Q: What does PBEsol on HSE06 geometries give for Ca on Al's site next to Ge on Al's site in α-Al2O3 (space group R-3c) (charge -1, spin 1/2, about C3 symmetry) (remark: this charge is never the stable one)?
A: The total aluminum spin population is 0.03 electrons, the total calcium spin population is 0.00 electrons, the total germanium spin population is 0.37 electrons and the total oxygen spin population is 0.60 electrons.